Calculated properties

Task: estimate the r2SCAN meta-GGA result for diffusion of the interstitial H along the Σ19 (331)[1-10] symmetric tilt grain boundary in diamond-cubic Si (charge 0) (remark: not checked against measurements).
Answer: segregation energy from the same defect in bulk Si (negative if bound) -0.44 eV